{"compound": "GaAlSb₂", "space_group": "#31", "system": "(100) facet, 17.3 Å thick", "method": "LAK", "ionization potential (IP) [eV]": 4.80}
{"compound": "Sr₂GeS₄", "space_group": "#11", "system": "Pb at the Sr position (site 2 of 2), 1 out of 8", "method": "WC", "remark": "doubtful: it includes the strain energy of another functional's geometry", "substitutional energy [eV]": 3.67}
{"compound": "CoPt₅", "system": "(110)-oriented film, slab thickness ca. 8 Å, Miller indices {100} in the underlying cubic lattice, Ni substitution at the outermost Co positions", "method": "DFT-r2SCAN", "computed bandgap [eV]": 0.00}
{"compound": "Y2Rh3PdGa4", "space_group": "C222", "system": "Ti substituting for Y, 1 in 6", "method": "DFT-PBEsol", "lattice parameter a [Å]": 5.798, "lattice parameter b [Å]": 5.784, "lattice constant c [Å]": 10.24, "mean dopant-site bond length (CN = 16) [Å]": 3.182, "change in average atomic volume [%]": -1.796}